Relaxed structures from a DFT study of these cases:
- an O vacancy with added 2 F near the interface of amorphous La2O3 on amorphous SiO2
- an O vacancy near the interface of amorphous La2O3 on amorphous SiO2

They can include metastable forms and reference structures, such as a clean host or a free molecule. Learned potentials proposed many of the starting structures, and made any amorphous part.

A periodic cell (F2La36O123Si35), relaxed in r2SCAN:
196
Lattice="11 0 0 0 11 0 0 0 26.0342" pbc="T T T"
Si 1.379 3.925 0.037
La 4.925 10.46 0.081
O 5.75 8.102 0.27
O 1.016 8.24 0.323
La 1.359 0.898 0.449
O 7.428 10.871 0.612
O 9.995 0.469 0.795
La 8.764 3.021 0.768
O 2.754 3.381 0.786
O 0.151 3.319 0.901
La 10.355 6.486 0.859
O 3.034 10.486 1.089
La 2.846 7.048 1.367
O 6.077 3.292 1.505
O 8.82 4.997 2.17
O 5.39 10.566 2.438
O 0.945 6.134 2.541
O 9.54 8.304 2.519
La 7.272 9.001 2.463
La 6.474 5.361 2.713
O 8.601 2.061 2.84
O 1.312 0.953 2.902
O 4.119 5.728 2.901
La 10.079 0.05 3.256
La 2.706 3.829 3.283
La 6.336 1.589 3.355
O 2.796 8.314 3.364
La 3.138 10.628 3.482
O 6.414 7.501 3.999
O 4.02 2.177 4.075
La 9.591 3.907 4.235
La 0.196 7.563 4.17
O 7.971 10.239 4.378
O 6.926 4.102 4.481
O 0.973 3.678 4.827
O 0.399 9.844 4.831
La 4.045 7.138 4.931
O 10.133 1.627 5.011
O 3.57 4.911 5.555
O 9.991 5.83 5.595
La 1.272 1.496 5.739
O 6.387 1.5 5.67
O 1.818 7.327 5.999
La 5.33 3.5 6.14
La 7.462 8.508 6.05
O 2.994 10.711 6.076
La 8.458 0.981 6.413
La 1.448 5.115 6.713
O 5.311 8.165 6.848
La 1.291 9.367 7.02
O 8.795 3.134 7.466
O 7.368 10.279 7.589
O 10.686 0.229 7.737
O 1.567 2.778 7.662
La 4.867 10.47 7.748
La 8.829 5.638 7.756
O 9.011 7.974 7.753
O 6.268 4.962 7.998
O 5.042 1.987 8.254
O 10.939 5.207 8.561
O 2.899 9.305 8.589
O 2.907 5.381 8.831
La 4.749 6.887 9.02
La 10.602 2.728 9.061
La 9.316 9.857 9.142
La 7.041 2.993 9.151
La 3.213 2.945 9.328
O 5.286 9.217 9.828
O 8.853 1.338 9.936
O 8.597 4.574 10.056
La 1.161 5.955 10.425
O 0.215 8.745 10.509
O 1.162 3.593 10.662
O 2.657 1.106 10.791
La 2.498 9.662 10.783
O 6.084 6.595 11.087
O 3.129 7.268 11.111
O 8.517 9.779 11.377
O 6.614 2.699 11.477
O 4.124 3.826 11.511
La 6.382 8.859 11.694
La 7.97 5.305 12.059
La 8.524 1.198 12.162
Si 5.387 3.241 12.366
La 2.051 2.5 12.518
O 10.655 6.263 12.591
La 10.218 8.755 12.675
F 4.376 10.143 12.696
F 6.322 0.257 12.782
La 4.196 6.116 12.789
O 0.028 1.516 13.026
O 1.417 9.714 13.054
O 4.674 2.021 13.233
O 8.829 3.395 13.242
O 1.899 5.008 13.194
O 5.912 4.481 13.25
O 8.146 7.53 13.356
Si 4.747 0.458 13.711
Si 0.546 5.649 13.807
O 5.637 7.691 13.884
O 9.468 10.757 13.967
O 3.147 0.42 14.239
Si 10.564 0.837 14.438
Si 1.986 10.284 14.44
Si 7.09 7.724 14.582
Si 9.423 3.547 14.726
O 10.677 4.604 14.715
O 0.971 6.925 14.815
O 5.57 0.189 15.062
O 0.802 0.1 15.229
O 9.932 2.102 15.299
O 2.582 8.992 15.264
O 7.328 9.187 15.265
O 3.492 6.397 15.417
O 8.216 4.116 15.679
Si 2.232 7.469 15.677
O 7.363 6.624 15.755
Si 6.609 10.41 16.014
O 5.586 4.795 16.223
Si 7.191 5.151 16.384
O 7.726 0.442 16.585
Si 4.178 5.467 16.619
O 3.051 4.364 17.005
O 5.699 9.838 17.209
O 2.046 7.485 17.29
O 0.96 2.84 17.726
O 4.399 6.483 17.863
Si 8.243 1.099 17.963
O 7.559 5.121 17.977
O 9.851 1.295 18.069
O 7.525 2.529 18.229
Si 2.365 3.492 18.187
Si 3.223 7.468 18.419
O 3.431 2.336 18.561
Si 10.72 2.501 18.722
O 3.824 8.912 18.747
Si 5.193 9.752 18.719
O 9.734 3.787 18.874
Si 8.111 3.897 18.885
O 7.821 0.141 19.172
O 4.864 0.222 19.319
O 1.946 4.388 19.483
O 6.385 9.023 19.572
Si 3.783 1.321 19.772
O 2.636 6.873 19.771
O 0.304 2.112 20.191
Si 7.623 9.905 20.151
O 2.44 0.566 20.26
O 9.052 9.169 20.35
O 7.615 4.04 20.418
Si 2.465 5.483 20.552
O 4.402 2.234 20.965
Si 1.1 1.002 21.072
O 3.885 4.899 21.065
O 0.345 8.159 21.246
O 0.095 10.757 21.186
Si 10.298 9.379 21.389
O 7.066 10.486 21.55
Si 4.396 3.588 21.846
O 1.495 5.876 21.801
Si 7.445 3.811 22.001
O 2.906 8.042 22.214
Si 1.375 7.444 22.277
O 5.87 3.887 22.402
O 1.62 1.576 22.495
O 7.971 2.342 22.481
O 8.169 4.992 22.815
O 9.63 9.418 22.847
O 4.808 9.693 22.933
Si 6.346 10.183 22.933
O 3.467 3.381 23.157
Si 3.929 8.397 23.398
O 6.318 0.589 23.748
Si 2.445 2.219 23.74
O 4.969 7.237 23.808
O 0.891 7.77 23.78
O 7.192 9.074 23.751
Si 7.558 1.67 23.911
O 8.988 7.141 24.03
Si 8.766 8.721 23.987
Si 8.331 5.669 24.275
O 8.8 0.835 24.551
O 3.373 1.361 24.748
O 1.346 3.002 24.662
O 0.984 10.372 24.722
O 3.11 8.758 24.769
O 7.064 2.783 24.933
Si 1.397 8.868 24.933
O 6.888 5.938 25.008
O 9.266 4.906 25.295
Si 5.557 6.845 25.294
O 9.172 9.308 25.437
La 4.889 3.518 25.649
O 1.388 5.499 25.882
Si 8.851 10.855 25.893
O 4.554 5.796 25.994

A periodic cell (F2La36O123Si35), relaxed in r2SCAN:
196
Lattice="11 0 0 0 11 0 0 0 26.0342" pbc="T T T"
La 4.817 10.449 0.149
O 4.689 5.77 0.271
O 5.775 8.141 0.281
La 1.262 0.889 0.419
O 0.87 8.147 0.409
O 7.339 10.888 0.622
O 2.659 3.376 0.744
O 9.908 0.46 0.828
La 8.637 3.036 0.829
O 0.073 3.334 0.891
La 10.204 6.429 0.979
O 2.9 10.496 1.132
O 5.92 3.115 1.529
La 2.701 6.909 1.477
O 8.559 4.962 2.218
La 7.231 8.928 2.419
O 5.277 10.498 2.47
O 0.758 6.002 2.646
O 9.512 8.241 2.617
La 6.135 5.242 2.775
O 1.245 1.151 2.88
O 8.499 2.014 2.865
La 2.156 3.717 3.184
O 3.79 5.486 3.165
La 10.036 0.122 3.29
O 2.536 8.238 3.327
La 6.37 1.422 3.398
La 2.915 10.51 3.527
O 6.276 7.45 3.863
La 0.147 7.55 4.285
O 7.966 10.245 4.31
O 6.677 3.833 4.455
La 9.232 4.033 4.497
O 3.345 2.403 4.725
O 0.583 10.004 4.828
O 10.009 1.69 5.018
O 0.721 3.907 5.028
La 4.039 7.406 5.101
O 9.254 6.128 5.518
O 6.174 1.242 5.691
La 1.136 1.636 5.787
O 3.413 9.823 5.813
La 7.714 8.364 5.928
La 5.066 3.352 6.11
O 1.691 7.335 6.138
O 4.016 5.473 6.408
La 8.383 1 6.479
La 1.746 5.1 6.939
O 5.594 8.064 6.857
La 1.304 9.477 7.039
O 8.792 3.235 7.371
O 9.581 8.218 7.432
La 4.995 10.391 7.55
O 10.646 0.385 7.616
O 7.507 10.166 7.581
O 1.627 2.764 7.71
La 8.968 5.897 8.011
O 5.122 2.095 8.224
O 6.6 5.128 8.199
O 2.768 10.583 8.517
O 0.078 5.247 8.594
La 4.891 6.533 8.773
La 10.562 2.771 9.036
O 3.009 5.096 9.046
La 9.425 9.858 9.092
La 7.08 3.068 9.162
La 3.187 2.478 9.455
O 5.035 9.069 9.689
O 8.827 1.365 9.851
O 8.822 4.389 10.124
F 8.556 7.42 10.216
O 0.365 9.003 10.376
La 1.34 5.737 10.562
O 1.198 3.363 10.727
La 2.67 9.694 10.678
O 6.039 6.437 11.049
O 3.08 7.237 11.143
O 2.869 1.006 11.257
La 6.536 8.656 11.334
O 8.528 9.951 11.383
O 6.512 2.444 11.493
O 4.107 3.74 11.591
La 8.128 5.401 11.988
La 8.555 1.194 12.092
Si 5.424 3.224 12.392
F 5.315 10.776 12.409
La 10.3 8.78 12.499
O 10.684 6.269 12.616
La 2.037 2.507 12.683
La 4.292 6.13 12.718
O 10.953 1.446 12.868
O 1.6 9.595 13.011
O 6.056 4.495 13.145
O 8.841 3.405 13.194
O 1.921 5.015 13.155
O 8.224 7.623 13.282
O 4.761 2.13 13.486
O 5.716 7.866 13.707
Si 4.937 0.567 13.777
Si 0.572 5.625 13.815
O 9.626 10.601 14.015
Si 10.649 0.785 14.331
O 3.548 10.993 14.287
Si 2.131 10.163 14.396
Si 7.138 7.768 14.478
O 6.254 0.337 14.669
Si 9.454 3.49 14.668
O 10.743 4.506 14.668
O 0.984 6.817 14.895
O 1.08 0.277 15.001
O 9.981 2.028 15.201
O 3.566 6.397 15.404
O 2.485 8.927 15.393
O 7.399 9.082 15.417
O 7.335 6.528 15.535
O 8.283 4.053 15.67
Si 2.242 7.373 15.732
Si 6.794 10.46 15.942
O 5.624 4.716 16.167
Si 7.227 5.112 16.289
Si 4.236 5.418 16.577
O 7.878 0.316 16.778
O 3.084 4.324 16.914
O 5.488 10.227 16.875
O 2.097 7.319 17.35
O 0.957 2.912 17.724
O 7.588 5.164 17.895
O 4.478 6.384 17.86
Si 8.302 1.143 18.092
O 9.907 1.343 18.152
O 7.567 2.584 18.175
Si 2.364 3.573 18.155
Si 3.341 7.424 18.4
Si 5.191 9.892 18.422
O 3.93 8.906 18.498
O 3.395 2.421 18.62
Si 10.749 2.586 18.759
Si 8.121 3.961 18.848
O 9.746 3.858 18.895
O 6.531 9.204 19.062
O 4.81 0.255 19.214
O 7.871 0.39 19.45
O 1.947 4.592 19.356
Si 3.744 1.328 19.758
O 2.867 6.976 19.854
Si 7.569 9.946 20.072
O 2.403 0.552 20.229
O 0.369 2.219 20.221
O 8.995 9.214 20.336
O 7.601 4.082 20.383
Si 2.49 5.562 20.529
O 4.38 2.169 20.995
Si 1.082 1.021 21.06
O 3.823 4.83 21.071
O 0.011 10.827 21.158
O 0.316 8.235 21.274
Si 10.236 9.434 21.385
O 6.72 10.139 21.429
O 1.464 5.941 21.735
Si 4.375 3.541 21.85
Si 7.435 3.828 21.969
Si 1.313 7.475 22.309
O 2.847 8.064 22.331
O 5.856 3.878 22.358
O 1.621 1.531 22.498
O 7.973 2.365 22.466
O 8.141 5.008 22.805
O 9.56 9.451 22.844
Si 6.252 10.085 22.945
O 3.469 3.343 23.182
O 4.721 9.641 23.219
O 6.332 0.559 23.608
Si 3.826 8.325 23.574
Si 2.41 2.204 23.744
O 7.151 9.013 23.745
O 0.797 7.72 23.817
Si 7.524 1.664 23.875
O 4.807 7.107 23.969
O 8.979 7.138 24.045
Si 8.729 8.715 23.994
Si 8.306 5.669 24.275
O 8.752 0.844 24.565
O 1.276 3.005 24.614
O 3.298 1.342 24.78
O 0.889 10.283 24.787
O 6.974 2.743 24.91
O 2.987 8.646 24.937
O 6.86 5.941 24.995
Si 1.277 8.774 25.028
O 9.207 4.883 25.309
Si 5.552 6.818 25.414
O 9.089 9.317 25.451
La 4.824 3.472 25.673
O 1.309 5.499 25.898
Si 8.765 10.866 25.907
Si 1.285 3.92 26.022

A periodic cell (F2La36O123Si35, charge -2), relaxed in r2SCAN:
196
Lattice="11 0 0 0 11 0 0 0 26.0342" pbc="T T T"
Si 1.373 3.887 0.054
La 4.872 10.462 0.087
O 5.696 8.102 0.253
O 0.951 8.204 0.344
La 1.303 0.868 0.496
O 7.386 10.806 0.545
O 9.952 0.408 0.814
La 8.728 3 0.808
O 2.727 3.31 0.815
O 0.126 3.272 0.878
La 10.326 6.447 0.953
O 2.99 10.485 1.1
La 2.828 7.03 1.422
O 6.106 3.243 1.49
O 8.791 4.936 2.223
O 5.36 10.566 2.405
O 9.432 8.22 2.513
La 7.172 8.958 2.454
O 0.913 6.17 2.615
La 6.424 5.327 2.721
O 8.572 2 2.828
O 1.222 0.863 2.916
O 4.059 5.644 2.895
O 2.971 8.326 3.341
La 10.002 10.963 3.3
La 6.318 1.544 3.403
La 2.63 3.753 3.358
La 3.115 10.638 3.525
O 3.987 2.069 4.011
O 6.362 7.432 3.978
La 10.964 7.445 4.303
La 9.439 3.789 4.387
O 7.855 10.175 4.354
O 6.842 4.035 4.454
O 0.863 3.569 4.867
O 0.236 9.706 4.884
La 3.981 7.076 4.959
O 9.985 1.506 5.056
O 3.507 4.792 5.516
O 9.818 5.754 5.631
O 6.398 1.495 5.686
La 1.122 1.36 5.87
O 1.722 7.231 5.961
La 7.439 8.465 6.028
O 2.84 10.659 6.1
La 5.321 3.488 6.198
La 8.41 0.915 6.577
La 1.408 5.004 6.738
O 5.261 8.121 6.798
La 1.115 9.208 7.122
O 8.758 3.138 7.438
O 9.263 8.073 7.496
O 7.263 10.153 7.612
O 10.63 0.205 7.734
O 1.478 2.702 7.709
La 4.779 10.373 7.75
La 8.8 5.719 7.912
O 6.283 4.951 7.982
O 5.013 1.957 8.21
O 2.858 9.087 8.526
O 10.896 5.168 8.557
O 2.886 5.221 8.688
La 4.585 6.865 9.03
La 10.517 2.702 9.134
La 6.993 2.969 9.182
La 9.228 9.731 9.233
La 3.182 2.881 9.328
O 5.17 9.271 9.845
O 8.727 1.332 9.908
O 8.625 4.438 10.062
F 8.583 7.434 10.437
O 0.193 8.953 10.413
La 1.092 5.843 10.462
O 1.161 3.518 10.672
O 2.682 1.056 10.807
O 2.956 7.059 10.849
La 2.567 9.604 10.793
O 5.877 6.615 11.071
O 6.556 2.697 11.499
O 4.083 3.833 11.477
O 8.427 10.006 11.5
La 6.324 8.883 11.712
La 7.946 5.479 11.954
La 8.432 1.244 12.197
Si 5.356 3.335 12.378
La 2.114 2.448 12.528
F 4.014 8.758 12.54
O 10.718 6.314 12.59
La 10.187 8.803 12.587
La 4.165 6.267 12.744
O 10.95 1.585 12.844
O 1.409 9.679 13.018
O 8.794 3.534 13.225
O 5.903 4.625 13.165
O 1.911 4.995 13.202
O 4.705 2.179 13.348
O 8.265 7.583 13.429
Si 5.05 0.515 13.463
Si 0.579 5.676 13.81
O 3.474 0.149 14.006
O 5.781 7.572 13.981
O 9.601 10.758 14.015
Si 10.667 0.913 14.307
Si 2.141 10.279 14.307
Si 9.439 3.608 14.684
O 10.688 4.664 14.726
Si 7.211 7.741 14.65
O 6.078 0.536 14.811
O 1.013 6.924 14.846
O 1.086 0.38 14.973
O 10.002 2.151 15.194
O 2.524 9.045 15.321
O 7.366 9.218 15.339
O 3.539 6.469 15.424
O 8.28 4.117 15.738
Si 2.253 7.505 15.694
O 7.561 6.679 15.848
Si 6.707 10.559 15.917
O 5.683 4.884 16.206
Si 7.291 5.203 16.407
Si 4.263 5.532 16.582
O 7.844 0.348 16.778
O 5.483 10.17 16.923
O 3.152 4.403 16.964
O 2.097 7.489 17.321
O 1.008 2.946 17.714
O 4.475 6.515 17.859
O 7.614 5.176 18.018
Si 8.337 1.159 18.059
O 9.947 1.366 18.095
Si 2.427 3.582 18.149
O 7.604 2.595 18.204
Si 3.314 7.517 18.402
Si 5.223 9.905 18.473
O 3.446 2.4 18.566
O 3.922 8.976 18.645
Si 10.798 2.585 18.735
Si 8.168 3.947 18.901
O 9.795 3.851 18.928
O 6.561 9.205 19.109
O 4.907 0.295 19.255
O 7.961 0.394 19.429
O 2.017 4.523 19.416
Si 3.81 1.36 19.746
O 2.793 6.973 19.809
Si 7.645 9.96 20.05
O 2.483 0.572 20.237
O 0.413 2.187 20.193
O 9.068 9.206 20.273
O 7.648 4.052 20.429
Si 2.531 5.564 20.536
O 4.418 2.251 20.959
Si 1.148 1.021 21.054
O 3.9 4.915 21.101
O 0.101 10.802 21.135
O 0.344 8.206 21.227
Si 10.291 9.425 21.338
O 6.867 10.199 21.438
O 1.505 5.931 21.748
Si 4.413 3.591 21.859
Si 7.472 3.803 22.006
O 2.877 8.091 22.247
Si 1.353 7.481 22.272
O 5.895 3.882 22.393
O 1.66 1.545 22.496
O 8.01 2.334 22.471
O 8.192 4.975 22.826
O 9.589 9.459 22.781
Si 6.317 10.104 22.919
O 4.767 9.683 23.079
O 3.488 3.361 23.166
Si 3.882 8.371 23.465
O 6.368 0.557 23.626
O 7.193 9.023 23.736
Si 2.465 2.197 23.754
O 4.907 7.182 23.818
O 0.845 7.764 23.773
Si 7.573 1.645 23.89
O 9.027 7.133 23.938
Si 8.779 8.709 23.939
Si 8.352 5.686 24.272
O 8.811 0.82 24.547
O 1.362 2.991 24.655
O 0.966 10.344 24.731
O 3.39 1.336 24.754
O 3.054 8.688 24.833
O 7.032 2.735 24.909
O 6.912 6.002 24.981
Si 1.345 8.834 24.965
O 9.251 4.923 25.319
Si 5.543 6.827 25.301
O 9.189 9.287 25.385
La 4.867 3.465 25.706
O 1.393 5.463 25.932
Si 8.829 10.816 25.877
O 4.593 5.751 26.027

A periodic cell (F2La36O123Si35, charge +2), relaxed in r2SCAN:
196
Lattice="11 0 0 0 11 0 0 0 26.0342" pbc="T T T"
La 4.856 10.47 0.025
Si 1.382 3.882 0.06
O 4.645 5.763 0.114
O 5.742 8.118 0.279
O 0.913 8.165 0.359
La 1.31 0.864 0.455
O 7.382 10.869 0.579
O 9.942 0.451 0.825
La 8.722 2.984 0.75
O 2.736 3.338 0.842
O 0.117 3.315 0.9
La 10.338 6.377 0.859
O 2.991 10.47 1.114
La 2.813 7.026 1.377
O 6.077 3.219 1.501
O 8.759 4.959 2.201
La 7.205 8.977 2.377
O 5.363 10.553 2.437
O 0.919 6.08 2.588
O 9.503 8.364 2.621
La 6.383 5.308 2.666
O 8.583 2.034 2.867
O 1.261 0.925 2.973
O 4.036 5.667 2.957
La 6.311 1.547 3.35
La 2.611 3.794 3.327
La 10.019 10.995 3.263
O 2.756 8.289 3.38
La 3.121 10.6 3.478
O 6.376 7.464 3.93
O 3.995 2.146 4.128
La 0.128 7.514 4.184
La 9.431 3.875 4.32
O 7.905 10.231 4.39
O 6.844 3.997 4.456
O 0.86 3.651 4.888
La 4.003 7.103 4.938
O 0.356 9.84 4.9
O 10.006 1.587 5.05
O 3.523 4.86 5.617
O 9.817 5.86 5.635
O 6.288 1.359 5.732
La 1.163 1.426 5.787
La 7.527 8.441 5.916
O 1.759 7.279 6.013
O 2.892 10.64 6.081
La 5.306 3.475 6.163
La 8.392 0.927 6.48
La 1.404 5.065 6.758
O 5.346 8.116 6.791
La 1.15 9.247 7.088
O 9.406 8.127 7.412
O 8.685 3.149 7.46
O 7.359 10.139 7.621
La 4.856 10.407 7.625
O 10.625 0.246 7.715
O 1.498 2.735 7.693
La 8.789 5.751 7.977
O 6.215 4.958 8.07
O 5 1.932 8.234
O 2.901 9.234 8.526
O 10.882 5.227 8.606
O 2.866 5.305 8.835
La 4.69 6.775 8.972
La 10.506 2.734 9.077
La 6.973 2.931 9.204
La 9.322 9.789 9.193
La 3.17 2.853 9.339
O 5.11 9.224 9.811
O 8.795 1.306 9.917
O 8.6 4.397 10.081
F 8.452 7.426 10.202
La 1.186 5.904 10.484
O 0.275 8.926 10.459
O 1.133 3.547 10.671
La 2.564 9.665 10.788
O 2.666 1.083 10.871
O 5.941 6.527 11.054
O 3.08 7.241 11.1
O 6.486 2.395 11.544
O 4.118 3.776 11.51
La 6.517 8.71 11.497
O 8.519 9.936 11.464
La 8.067 5.417 11.995
La 8.545 1.206 12.187
Si 5.387 3.229 12.376
La 1.995 2.533 12.527
F 5.133 10.779 12.456
O 10.653 6.29 12.6
La 10.248 8.788 12.648
La 4.23 6.129 12.772
O 10.986 1.46 12.931
O 6.014 4.507 13.116
O 1.903 5.036 13.102
O 1.564 9.648 13.072
O 8.855 3.445 13.176
O 8.164 7.619 13.316
O 4.64 2.164 13.439
O 5.666 7.859 13.75
Si 4.852 0.619 13.825
Si 0.565 5.645 13.79
O 9.568 10.677 14.036
O 3.452 0.09 14.355
Si 10.629 0.822 14.4
Si 7.088 7.786 14.533
Si 2.083 10.188 14.484
O 6.201 0.406 14.662
Si 9.446 3.543 14.669
O 10.746 4.539 14.658
O 0.988 6.858 14.844
O 0.99 0.23 15.119
O 9.947 2.081 15.219
O 3.543 6.378 15.393
O 2.502 8.926 15.409
O 7.363 9.153 15.373
O 8.265 4.124 15.632
O 7.299 6.588 15.61
Si 2.235 7.37 15.739
Si 6.764 10.521 15.941
O 5.621 4.723 16.152
Si 7.21 5.143 16.318
Si 4.226 5.407 16.579
O 7.871 0.364 16.748
O 3.083 4.31 16.912
O 5.467 10.268 16.868
O 2.087 7.302 17.349
O 0.964 2.903 17.736
O 4.479 6.388 17.841
O 7.591 5.179 17.908
Si 8.302 1.165 18.084
O 9.907 1.351 18.158
O 7.574 2.608 18.161
Si 2.375 3.558 18.163
Si 3.342 7.421 18.396
Si 5.187 9.895 18.417
O 3.927 8.905 18.471
O 3.414 2.41 18.618
Si 10.756 2.588 18.775
O 9.755 3.865 18.902
Si 8.133 3.973 18.854
O 6.539 9.199 19.022
O 4.817 0.241 19.233
O 7.85 0.395 19.422
O 1.973 4.579 19.365
Si 3.758 1.327 19.766
O 2.889 6.966 19.852
Si 7.587 9.936 20.027
O 2.415 0.561 20.245
O 0.376 2.228 20.24
O 9.027 9.227 20.272
O 7.601 4.093 20.381
Si 2.513 5.553 20.533
O 4.402 2.169 20.999
Si 1.096 1.03 21.075
O 3.838 4.827 21.1
O 0.338 8.242 21.228
O 0.025 10.837 21.167
Si 10.253 9.437 21.338
O 6.762 10.097 21.404
O 1.486 5.952 21.734
Si 4.401 3.534 21.86
Si 7.452 3.835 21.963
Si 1.336 7.496 22.264
O 2.867 8.098 22.286
O 5.88 3.869 22.379
O 1.643 1.528 22.522
O 8.017 2.379 22.454
O 8.154 5.021 22.796
O 9.562 9.427 22.793
Si 6.301 10.071 22.916
O 3.516 3.314 23.21
O 4.755 9.675 23.204
Si 3.862 8.345 23.512
O 6.401 0.543 23.587
O 7.177 8.998 23.75
Si 2.463 2.167 23.762
O 0.82 7.758 23.777
Si 7.573 1.663 23.851
O 4.878 7.149 23.883
Si 8.763 8.703 23.966
O 9.03 7.128 24.065
Si 8.333 5.667 24.262
O 8.813 0.874 24.563
O 1.371 2.96 24.691
O 3.369 1.3 24.792
O 0.947 10.323 24.782
O 7.006 2.725 24.9
O 3.026 8.648 24.89
O 6.903 5.954 25.015
Si 1.316 8.803 24.975
O 9.237 4.86 25.287
Si 5.564 6.825 25.343
O 9.155 9.322 25.41
La 4.871 3.487 25.639
O 1.403 5.462 25.913
Si 8.818 10.857 25.874

A periodic cell (F2La36O123Si35, charge -1, net moment 1 μB), relaxed in r2SCAN:
196
Lattice="11 0 0 0 11 0 0 0 26.0342" pbc="T T T"
Si 1.357 3.882 0.052
La 4.867 10.457 0.068
O 5.697 8.104 0.248
O 0.935 8.195 0.33
La 1.302 0.86 0.486
O 7.381 10.815 0.538
O 9.947 0.409 0.808
La 8.713 2.985 0.782
O 2.719 3.319 0.811
O 0.113 3.272 0.888
La 10.315 6.437 0.924
O 2.988 10.461 1.097
La 2.806 7.027 1.4
O 6.086 3.249 1.492
O 8.777 4.944 2.194
La 7.194 8.966 2.433
O 5.357 10.551 2.407
O 9.46 8.243 2.531
O 0.902 6.129 2.587
La 6.427 5.324 2.72
O 8.568 2.008 2.822
O 1.234 0.865 2.918
O 4.064 5.673 2.899
La 2.658 3.767 3.333
La 10.006 10.982 3.288
La 6.311 1.541 3.393
O 2.832 8.301 3.366
La 3.116 10.621 3.503
O 3.979 2.073 4.005
O 6.364 7.453 3.965
La 9.502 3.834 4.303
La 0.068 7.491 4.259
O 7.866 10.211 4.343
O 6.874 4.04 4.468
O 0.906 3.59 4.852
La 3.994 7.095 4.945
O 0.256 9.751 4.904
O 10.018 1.556 5.038
O 3.536 4.829 5.537
O 9.888 5.761 5.618
O 6.342 1.468 5.692
La 1.16 1.384 5.813
O 1.755 7.259 6.004
La 7.459 8.481 6.007
O 2.873 10.663 6.105
La 5.341 3.499 6.199
La 8.4 0.949 6.511
La 1.418 5.026 6.724
O 5.288 8.132 6.799
La 1.172 9.255 7.12
O 8.717 3.135 7.472
O 9.191 8.039 7.554
O 7.306 10.193 7.589
O 10.62 0.23 7.748
O 1.522 2.705 7.687
La 4.826 10.406 7.723
La 8.797 5.689 7.859
O 6.266 4.95 8.008
O 5.029 1.967 8.244
O 10.892 5.154 8.554
O 2.909 9.117 8.551
O 2.872 5.257 8.745
La 4.607 6.898 9.008
La 10.533 2.688 9.062
La 6.991 2.98 9.231
La 9.232 9.766 9.202
La 3.195 2.888 9.33
O 5.263 9.27 9.816
O 8.772 1.365 9.925
O 8.587 4.464 10.098
La 1.119 5.865 10.433
O 0.221 8.973 10.42
F 8.604 7.514 10.586
O 1.143 3.522 10.666
La 2.575 9.626 10.796
O 2.738 1.085 10.881
O 2.989 7.115 10.908
O 5.911 6.63 11.075
O 4.109 3.821 11.502
O 8.437 10.051 11.501
O 6.492 2.496 11.575
La 6.403 8.833 11.665
La 8.029 5.508 11.995
La 8.541 1.275 12.19
Si 5.372 3.317 12.398
La 2.054 2.529 12.519
F 4.135 8.968 12.535
O 10.69 6.296 12.591
La 10.193 8.807 12.564
La 4.203 6.292 12.741
O 10.996 1.532 12.931
O 5.965 4.608 13.137
O 1.433 9.679 13.057
O 8.83 3.523 13.237
O 1.919 5.029 13.163
O 8.278 7.623 13.45
O 4.661 2.241 13.475
Si 4.859 0.629 13.668
Si 0.577 5.67 13.798
O 5.792 7.606 13.985
O 9.559 10.742 14.035
O 3.405 0.175 14.215
Si 10.643 0.864 14.383
Si 2.073 10.228 14.406
O 6.158 0.37 14.628
Si 9.461 3.587 14.706
O 10.732 4.618 14.717
Si 7.223 7.734 14.67
O 1.001 6.904 14.843
O 1.003 0.267 15.108
O 9.992 2.127 15.235
O 3.539 6.421 15.408
O 2.534 8.985 15.356
O 7.399 9.164 15.449
O 8.297 4.093 15.747
Si 2.247 7.439 15.709
O 7.562 6.631 15.82
Si 6.747 10.537 15.912
O 5.686 4.836 16.181
Si 7.29 5.17 16.406
Si 4.267 5.484 16.571
O 7.839 0.429 16.704
O 3.156 4.356 16.944
O 5.47 10.291 16.883
O 2.092 7.399 17.33
O 0.989 2.951 17.716
O 4.49 6.473 17.838
Si 8.323 1.176 18.041
O 7.6 5.175 18.014
O 9.931 1.372 18.102
Si 2.413 3.576 18.15
O 7.585 2.604 18.206
Si 3.334 7.482 18.383
Si 5.203 9.921 18.426
O 3.92 8.963 18.523
O 3.419 2.391 18.587
Si 10.784 2.591 18.745
O 9.777 3.853 18.939
Si 8.152 3.953 18.911
O 6.542 9.198 19.034
O 4.869 0.274 19.253
O 7.918 0.367 19.371
O 2.014 4.559 19.385
Si 3.78 1.341 19.76
O 2.862 6.98 19.821
Si 7.618 9.934 20.007
O 2.454 0.551 20.243
O 0.408 2.196 20.198
O 9.049 9.2 20.242
O 7.617 4.061 20.429
Si 2.541 5.57 20.528
O 4.4 2.219 20.975
Si 1.122 1.015 21.059
O 3.888 4.883 21.096
O 0.056 10.812 21.126
O 0.338 8.216 21.203
Si 10.267 9.421 21.316
O 6.828 10.151 21.392
O 1.504 5.945 21.725
Si 4.397 3.566 21.866
Si 7.453 3.807 22.007
O 2.866 8.103 22.24
Si 1.343 7.492 22.254
O 5.877 3.858 22.404
O 1.641 1.531 22.502
O 8.016 2.347 22.466
O 8.162 4.991 22.819
O 9.566 9.436 22.759
Si 6.308 10.089 22.889
O 4.757 9.684 23.084
O 3.468 3.349 23.173
Si 3.871 8.37 23.46
O 6.379 0.548 23.579
O 7.18 9.013 23.717
Si 2.447 2.183 23.758
O 4.897 7.181 23.815
O 0.829 7.769 23.754
Si 7.569 1.641 23.872
Si 8.765 8.702 23.932
O 9.016 7.127 23.97
Si 8.332 5.679 24.273
O 8.809 0.828 24.541
O 1.343 2.97 24.664
O 0.956 10.343 24.73
O 3.376 1.324 24.759
O 3.041 8.681 24.829
O 7.009 2.713 24.902
O 6.893 5.983 24.99
Si 1.332 8.83 24.952
O 9.234 4.899 25.307
Si 5.53 6.827 25.299
O 9.176 9.293 25.373
La 4.859 3.474 25.689
O 1.375 5.457 25.914
Si 8.825 10.821 25.866
O 4.572 5.759 26.029
